First-principles data

When Na2ZnGeO4 (Pc) (temperature: 300, mass of: Na, mass: 2.0) is calculated with Boltzmann equation in the hybrid HSE06, with Na's mass set to 2, the mean lattice thermal conductivity at 300 K by the Boltzmann equation in HSE06, with one element's mass changed is 12.03 W/(m K), the lattice thermal conductivity in its best direction at 300 K by the Boltzmann equation in HSE06, with one element's mass changed is 13.08 W/(m K), the lattice thermal conductivity in its worst direction at 300 K by the Boltzmann equation in HSE06, with one element's mass changed is 10.41 W/(m K), the ratio of the best direction's lattice thermal conductivity to the worst's at 300 K by the Boltzmann equation in HSE06, with one element's mass changed is 1.26, the mean lattice thermal conductivity with one isotope of each element at 300 K by the Boltzmann equation in HSE06, with one element's mass changed is 12.31 W/(m K) and the mean width of the phonons, as a share of their frequency, at 300 K by the Boltzmann equation in HSE06, with one element's mass changed is 1.87 %.
We ran Boltzmann equation in the hybrid HSE06, with Ca's mass set to 112.4 on CaCu2O4 (I41/a, no. 88) (temperature: 300, mass of: Ca, mass: 112.4) and found that its mean lattice thermal conductivity at 300 K by the Boltzmann equation in HSE06, with one element's mass changed is 10.95 W/(m K), its lattice thermal conductivity in its best direction at 300 K by the Boltzmann equation in HSE06, with one element's mass changed is 13.13 W/(m K), its lattice thermal conductivity in its worst direction at 300 K by the Boltzmann equation in HSE06, with one element's mass changed is 9.86 W/(m K), its ratio of the best direction's lattice thermal conductivity to the worst's at 300 K by the Boltzmann equation in HSE06, with one element's mass changed is 1.33, its mean lattice thermal conductivity with one isotope of each element at 300 K by the Boltzmann equation in HSE06, with one element's mass changed is 11.15 W/(m K) and its mean width of the phonons, as a share of their frequency, at 300 K by the Boltzmann equation in HSE06, with one element's mass changed is 1.15 %.
When Sm2Sn2O7 (Fd-3m) (temperature: 300, grain: 20, mass of: Sm, mass: 30.0) is calculated with Boltzmann equation in the hybrid HSE06, with Sm's mass set to 30, the mean lattice thermal conductivity at 300 K by the Boltzmann equation in HSE06, with one element's mass changed is 6.06 W/(m K), the lattice thermal conductivity in its best direction at 300 K by the Boltzmann equation in HSE06, with one element's mass changed is 6.06 W/(m K), the lattice thermal conductivity in its worst direction at 300 K by the Boltzmann equation in HSE06, with one element's mass changed is 6.06 W/(m K), the ratio of the best direction's lattice thermal conductivity to the worst's at 300 K by the Boltzmann equation in HSE06, with one element's mass changed is 1.00, the mean lattice thermal conductivity with one isotope of each element at 300 K by the Boltzmann equation in HSE06, with one element's mass changed is 6.09 W/(m K) and the mean width of the phonons, as a share of their frequency, at 300 K by the Boltzmann equation in HSE06, with one element's mass changed is 3.04 %.
When CuO2Tm (R-3m, no. 166) (temperature: 300, grain: 20, mass of: O, mass: 127.6) is calculated with Boltzmann equation in the hybrid HSE06, with O's mass set to 127.6, the mean lattice thermal conductivity at 300 K by the Boltzmann equation in HSE06, with one element's mass changed is 13.21 W/(m K), the lattice thermal conductivity in its best direction at 300 K by the Boltzmann equation in HSE06, with one element's mass changed is 15.68 W/(m K), the lattice thermal conductivity in its worst direction at 300 K by the Boltzmann equation in HSE06, with one element's mass changed is 11.97 W/(m K), the ratio of the best direction's lattice thermal conductivity to the worst's at 300 K by the Boltzmann equation in HSE06, with one element's mass changed is 1.31, the mean lattice thermal conductivity with one isotope of each element at 300 K by the Boltzmann equation in HSE06, with one element's mass changed is 13.28 W/(m K) and the mean width of the phonons, as a share of their frequency, at 300 K by the Boltzmann equation in HSE06, with one element's mass changed is 1.00 %.
When AsCuGeTe (R3m, no. 160) (temperature: 300, mass of: Te, mass: 79.0) is calculated with Boltzmann equation in the hybrid HSE06, with Te's mass set to 79 (remark: without scattering by electrons; metallic, and in good metals electrons carry most of the heat; the lattice part leaves out scattering by electrons, so may be too high), the mean lattice thermal conductivity at 300 K by the Boltzmann equation in HSE06, with one element's mass changed is 11.61 W/(m K), the lattice thermal conductivity in its best direction at 300 K by the Boltzmann equation in HSE06, with one element's mass changed is 12.06 W/(m K), the lattice thermal conductivity in its worst direction at 300 K by the Boltzmann equation in HSE06, with one element's mass changed is 10.71 W/(m K), the ratio of the best direction's lattice thermal conductivity to the worst's at 300 K by the Boltzmann equation in HSE06, with one element's mass changed is 1.13, the mean lattice thermal conductivity with one isotope of each element at 300 K by the Boltzmann equation in HSE06, with one element's mass changed is 11.85 W/(m K) and the lattice thermal conductivity along a at 300 K by the Boltzmann equation in HSE06, with one element's mass changed is 12.06 W/(m K).
When O5Sc2Zr (Cmc21, no. 36) (temperature: 300, mass of: Zr, mass: 47.9) is calculated with Boltzmann equation in the hybrid HSE06, with Zr's mass set to 47.9, the mean lattice thermal conductivity at 300 K by the Boltzmann equation in HSE06, with one element's mass changed is 14.02 W/(m K), the lattice thermal conductivity in its best direction at 300 K by the Boltzmann equation in HSE06, with one element's mass changed is 15.79 W/(m K), the lattice thermal conductivity in its worst direction at 300 K by the Boltzmann equation in HSE06, with one element's mass changed is 12.40 W/(m K), the ratio of the best direction's lattice thermal conductivity to the worst's at 300 K by the Boltzmann equation in HSE06, with one element's mass changed is 1.27, the mean lattice thermal conductivity with one isotope of each element at 300 K by the Boltzmann equation in HSE06, with one element's mass changed is 14.05 W/(m K) and the mean width of the phonons, as a share of their frequency, at 300 K by the Boltzmann equation in HSE06, with one element's mass changed is 1.55 %.
When InMg2O6Sb (R3, no. 146) (temperature: 300, mass of: Mg, mass: 118.0) is calculated with Boltzmann equation in the hybrid HSE06, with Mg's mass set to 118, the mean lattice thermal conductivity at 300 K by the Boltzmann equation in HSE06, with one element's mass changed is 9.94 W/(m K), the lattice thermal conductivity in its best direction at 300 K by the Boltzmann equation in HSE06, with one element's mass changed is 10.17 W/(m K), the lattice thermal conductivity in its worst direction at 300 K by the Boltzmann equation in HSE06, with one element's mass changed is 9.82 W/(m K), the ratio of the best direction's lattice thermal conductivity to the worst's at 300 K by the Boltzmann equation in HSE06, with one element's mass changed is 1.04, the mean lattice thermal conductivity with one isotope of each element at 300 K by the Boltzmann equation in HSE06, with one element's mass changed is 10.15 W/(m K) and the mean width of the phonons, as a share of their frequency, at 300 K by the Boltzmann equation in HSE06, with one element's mass changed is 1.66 %.
We ran Boltzmann equation in the hybrid HSE06, with Sn's mass set to 47.9 on O6Se2Sn (P21/c, no. 14) (temperature: 300, grain: 50, mass of: Sn, mass: 47.9) and found that its mean lattice thermal conductivity at 300 K by the Boltzmann equation in HSE06, with one element's mass changed is 4.41 W/(m K), its lattice thermal conductivity in its best direction at 300 K by the Boltzmann equation in HSE06, with one element's mass changed is 5.64 W/(m K), its lattice thermal conductivity in its worst direction at 300 K by the Boltzmann equation in HSE06, with one element's mass changed is 3.30 W/(m K), its ratio of the best direction's lattice thermal conductivity to the worst's at 300 K by the Boltzmann equation in HSE06, with one element's mass changed is 1.71, its mean lattice thermal conductivity with one isotope of each element at 300 K by the Boltzmann equation in HSE06, with one element's mass changed is 4.44 W/(m K) and its mean width of the phonons, as a share of their frequency, at 300 K by the Boltzmann equation in HSE06, with one element's mass changed is 2.02 %.
We ran Boltzmann equation in the hybrid HSE06, with Ho's mass set to 88.9 on HoO12Y7 (I212121, no. 24) (temperature: 300, mass of: Ho, mass: 88.9) and found that its mean lattice thermal conductivity at 300 K by the Boltzmann equation in HSE06, with one element's mass changed is 12.24 W/(m K), its lattice thermal conductivity in its best direction at 300 K by the Boltzmann equation in HSE06, with one element's mass changed is 12.30 W/(m K), its lattice thermal conductivity in its worst direction at 300 K by the Boltzmann equation in HSE06, with one element's mass changed is 12.20 W/(m K), its ratio of the best direction's lattice thermal conductivity to the worst's at 300 K by the Boltzmann equation in HSE06, with one element's mass changed is 1.01, its mean lattice thermal conductivity with one isotope of each element at 300 K by the Boltzmann equation in HSE06, with one element's mass changed is 12.24 W/(m K) and its mean width of the phonons, as a share of their frequency, at 300 K by the Boltzmann equation in HSE06, with one element's mass changed is 1.41 %.
When ordered BeSe0.5S0.5 (P-4m2, no. 115) (temperature: 300, mass of: S, mass: 79.0) is calculated with Boltzmann equation in the hybrid HSE06, with S's mass set to 79, the mean lattice thermal conductivity at 300 K by the Boltzmann equation in HSE06, with one element's mass changed is 117.54 W/(m K), the lattice thermal conductivity in its best direction at 300 K by the Boltzmann equation in HSE06, with one element's mass changed is 119.68 W/(m K), the lattice thermal conductivity in its worst direction at 300 K by the Boltzmann equation in HSE06, with one element's mass changed is 113.25 W/(m K), the ratio of the best direction's lattice thermal conductivity to the worst's at 300 K by the Boltzmann equation in HSE06, with one element's mass changed is 1.06, the mean lattice thermal conductivity with one isotope of each element at 300 K by the Boltzmann equation in HSE06, with one element's mass changed is 228.55 W/(m K) and the mean width of the phonons, as a share of their frequency, at 300 K by the Boltzmann equation in HSE06, with one element's mass changed is 0.19 %.
When Ca2MnO6Sn (P21/c, no. 14) (temperature: 300, mass of: Sn, mass: 47.9) is calculated with Boltzmann equation in the hybrid HSE06, with Sn's mass set to 47.9 (remark: without scattering by spins), the mean lattice thermal conductivity at 300 K by the Boltzmann equation in HSE06, with one element's mass changed is 7.26 W/(m K), the lattice thermal conductivity in its best direction at 300 K by the Boltzmann equation in HSE06, with one element's mass changed is 8.04 W/(m K), the lattice thermal conductivity in its worst direction at 300 K by the Boltzmann equation in HSE06, with one element's mass changed is 6.83 W/(m K), the ratio of the best direction's lattice thermal conductivity to the worst's at 300 K by the Boltzmann equation in HSE06, with one element's mass changed is 1.18, the mean lattice thermal conductivity with one isotope of each element at 300 K by the Boltzmann equation in HSE06, with one element's mass changed is 7.29 W/(m K) and the lattice thermal conductivity along a at 300 K by the Boltzmann equation in HSE06, with one element's mass changed is 6.98 W/(m K).
When ordered MgSn0.5Ge0.5N2 (Pmn21, no. 31) (temperature: 300, grain: 20, mass of: Ge, mass: 24.3) is calculated with Boltzmann equation in the hybrid HSE06, with Ge's mass set to 24.3, the mean lattice thermal conductivity at 300 K by the Boltzmann equation in HSE06, with one element's mass changed is 49.55 W/(m K), the lattice thermal conductivity in its best direction at 300 K by the Boltzmann equation in HSE06, with one element's mass changed is 55.04 W/(m K), the lattice thermal conductivity in its worst direction at 300 K by the Boltzmann equation in HSE06, with one element's mass changed is 41.94 W/(m K), the ratio of the best direction's lattice thermal conductivity to the worst's at 300 K by the Boltzmann equation in HSE06, with one element's mass changed is 1.31, the mean lattice thermal conductivity with one isotope of each element at 300 K by the Boltzmann equation in HSE06, with one element's mass changed is 54.12 W/(m K) and the mean width of the phonons, as a share of their frequency, at 300 K by the Boltzmann equation in HSE06, with one element's mass changed is 0.37 %.